Simulation summary

Crystal  Space group  Case  Theory  Remark  Result
reaction MoH2Cp2* → MoH2(Cp)* + (Cp)* on Mo(110) precovered with 1.7 (Cp) per nm²  -  in-plane cell area 1.75 nm²  rev-vdW-DF2  this method missed its lab check on clean surfaces' barriers  apparent activation energy relative to the gas-phase reactant -3.86 eV
MgO (magnesium monoxide)  -  Hg_Mg center, total magnetic moment 0 μB for q = 0 and 1 μB for q = -1  DD-r²SCAN  -  mass-weighted lattice relaxation ΔQ between the 0 and -1 charge states 1.26 amu^½ Å; maximum atomic displacement between charge states 0 and -1 0.10 Å
a-InGaO (In:Ga = 1:2)  -  O atom (bonded to 2 In and 2 Ga; 3.98 Å from the defect) at interstitial H (charge -1; as H on metal; nearest metals Ga at 1.5 Å, Ga at 2.8 Å, Ga at 3.0 Å, Ga at 3.3 Å and In at 3.4 Å)  r2SCAN  such values missed their lab check; a learned potential made the glass; usually not the lowest form at this charge; the sign means little, as η is near 1  electric quadrupole coupling constant C_Q of the O-17 nucleus -3.88 MHz; EFG tensor asymmetry 0.91
MgZn3Se4  P-43m  As on Zn's site, an ordered alloy  DD-RSH-CAM  -  ZPL (h⁺ capture at q = 0) 2.14 eV; Franck-Condon shift d_FC for capture of a hole by a center of charge 0 1.02 eV; ⟨ħω⟩ (h⁺ capture, initial q = 0) 16 meV; HR factor S, lower limit (h⁺ capture, charge state 0) 62.7; classical barrier for nonradiative hole capture in charge state 0 0.31 eV; emission peak energy for radiative hole capture in charge state 0 1.13 eV
amorphous In-Ga-Zn oxide (In:Ga:Zn = 1:2:1)  -  Ga atom (bonded to 5 O at 1.90 to 1.99 Å), defect-free, quenched sample 6  LAK on r²SCAN geometries  such values missed their lab check; a learned potential made the glass  ⁷¹Ga NMR quadrupolar coupling parameter C_Q -13.3 MHz
gas-phase addition W((CH3)3CN)2(N(CH3)2)2 + H2 → WH((CH3)3CNH)((CH3)3CN)(N(CH3)2)2  -  -  ωB97X-D3(BJ)  -  hydrogen–hydrogen distance for the ruptured bond in the reaction product 3.20 Å; MBO(H···H) in the product, broken bond 0.00; length of the newly formed W–H bond in the product 1.72 Å; W-H Mayer BO (bond formed, product) 0.93; length of the newly formed H–N bond in the product 1.01 Å; H-N Mayer BO (bond formed, product) 0.92
a single W adatom on Ta(110) with W in a quarter of its top layer  -  -  RPBE  not checked against measurements; the added element's arrangement is assumed  minimum activation energy for surface diffusion by hopping 1.387 eV
W substituting for Sc at the Σ3 (112)[1-10] symmetric tilt grain boundary in L12 Al3Sc  -  one solute atom per 1.64 nm²  PBEsol  not checked against measurements  min E_seg vs. substitutional solute in bulk Al3Sc (E_seg < 0: segregation favored) -1.17 eV
amorphous InGaZnO4 surface at a coverage of 6.9 OH per nm²  -  Si atom (in C4H11O3Si; bonded to 3 O, and to O of the surface) of the adsorbed product of the step O-Si(OEt)3* + H2O → O-Si(OH)(OEt)2* + EtOH (earlier: Si(OEt)4 binds at O-H and loses OEt as EtOH), adsorbed at a surface density of 0.86 × 10¹⁴ per cm²  HSE06 ΔSCF on r²SCAN+rVV10 geometries  not checked against measurements; one small patch, and a learned potential made the glass; the surface is metastable, as it has a lower form; the product may have lower forms  core-level Si 2p3/2 binding-energy shift (relative to Si bonded to 4 O in gaseous Si(OEt)4) -1.06 eV
amorphous multicomponent oxide with In, Ga and Zn cations in a mole ratio of 3:1:1  -  O atom (bonded to 3 In; 2.96 Å from the defect) at an O vacancy holding one H (charge +1; as H on metal; the missing O was bonded to 2 In and 2 Zn; nearest metals Zn at 1.7 Å, Zn at 1.8 Å, In at 2.5 Å, In at 2.7 Å and Zn at 3.6 Å)  r2SCAN  such values missed their lab check; a learned potential made the glass  electric quadrupole coupling constant C_Q of the O-17 nucleus 5.24 MHz; EFG tensor asymmetry 0.69
Al (aluminium)  Fm-3m  randomly distributed substitutional Sb on Al sites, concentration of 2.9 per 100 host sites, no thermal vibrations, isotropic average  PBEsol + Kubo-Greenwood  -  residual resistivity ρ_0 2.6 uOhm cm; ratio of residual resistivity ρ_0 to defect content 0.90 μΩ cm per % of sites
isolated slab with 6 metal-atom layers built from bulk ferroelectric Pca21 Hf0.5Zr0.5O2 in the (001) orientation  -  c-axis polar, Hf and Zr planes alternating, (1×2) cell, 2 OH⁻ adsorbed at the positive polar face and 2 H⁺ at the negative polar face, 2 Nd substituted for Hf and 1 O vacancy in each 53 Å² cell, dopants in the first cation layer of the positive polar face  LDA on r²SCAN+rVV10 geometries  not checked against measurements; includes a lasting rearrangement of the host  solution energy of neodymium for host + hexagonal Nd2O3 → Nd-doped host + monoclinic HfO2 -0.617 eV per Nd
hydrogen interstitial (H_i) in amorphous In-Hf oxide with In:Hf = 5:1  -  S3 (155-atom structural model)  HISS + transition-state theory with r²SCAN prefactors  a learned potential made the glass; the activation energy is too high, to judge by measurements on In-Ga-Zn oxides  Arrhenius E_a of defect diffusivity D, charge +1, 100–400 °C 1.24 eV; log10 of the pre-exponential factor of the diffusion coefficient in cm²/s, q = +1, from 100 to 400 °C -1.2
Si(100)-(2×1):H with one H per dimer atom  -  etch step (*Si)2(*SiH)SiBr + Br2(g) → (*Si)(*SiH)SiBr2 + *SiBr (Br2 breaking the Si-Si back bond), simulation cell of 1.18 nm²  RPBE//r²SCAN+rVV10  not checked against measurements  binding energy of the reactant to the surface (negative if bound) 0.09 eV; ΔE (separated reactants → product) 0.27 eV
hydroxylated α-Al2O3(0001), with 15.3 bridging OH per nm²  -  reaction O-H* + ZrBr4 → O-ZrBr3* + HBr (first ligand exchange), 1.37 nm² cell  r²SCAN+rVV10  -  vibrational zero-point contribution to the adsorption energy ΔE_ads in the pre-reaction complex 0.02 eV; ZPE contribution to ΔE_rxn (separated products relative to separated reactants) -0.15 eV
HfSiO4 (hafnium(IV) silicate)  I41/amd  nearest-neighbor Si_Hf–Si_Hf pair, charge +1, spin 1/2, about C1 symmetry, nucleus: O with 1 Si at 1.63 Å and 2 Hf at 2.12 to 2.28 Å, 2.8 Å from the atom with the most spin  r²SCAN on HSE06 geometries  in a test radical the isotropic part was over 25% off the all-electron value  ¹⁷O isotropic hyperfine coupling constant -5.71 MHz; anisotropic part b of the ¹⁷O hyperfine interaction (A∥ = a_iso + 2b) -5.32 MHz